Task: estimate the HSE06 result for Al3NP2 (space group P3m1) (constrained to the Ga3NP2 lattice).
Answer: calculated band gap 0.91 eV

Q: What does LDA give for KSrCO3F (space group P-6m2) (+1.5% uniaxial deformation along [0001]) (remark: doubtful)?
A: The hole mass (harmonic mean over directions) is 1.605 m_e.

Q: What does PBEsol give for B3As2Sb (space group P3m1)?
A: The lowest optical phonon at the zone centre (negative if imaginary) is 97.56 cm⁻¹, the mean electronic relative permittivity is 10.52 and the long-wavelength refractive index (mean over directions) is 3.244.

Task: estimate the PBE+U result for FeBr2 (space group P42/mnm) (remark: not the ground state).
Answer: calculated band gap 2.77 eV